[Cu(C₆H₁₂NO₄)(H₂O)₂]⁺(aq), distorted octahedral, doublet, ligand bound by 2 alcohol OH, 1 amine N and 1 carboxyl O, protonated at coordinated alcohol O ×2; ligand, in any protonation state: bicinate / B3LYP-D4/C-PCM with no outer waters / bond length from Cu to the ligand's carboxyl O: 1.949 Å / bond length from Cu to the ligand's amine N: 2.063 Å / bond length from Cu to the ligand's alcohol OH: 2.384 Å / shortest bond length from Cu to water: 2.037 Å / longest bond length from Cu to water: 2.060 Å